Simulation summary

formula, symmetry, theory, result
KAgB₂O₄, "Cm, #8", DFT (PBEsol), mean distance from Ag to its 2 nearest neighbours 2.053 Å; mean distance from K to its 2 nearest neighbours 2.598 Å
AgBO₂, "C2/m, #12", DFT (PBEsol), mean distance from Ag to its 2 nearest neighbours 2.145 Å
Na3CuAgAuC6, Cm, hybrid DFT (HSE06), mean distance from Ag to its 2 nearest neighbours 2.045 Å; mean distance from Cu to its 2 nearest neighbours 1.861 Å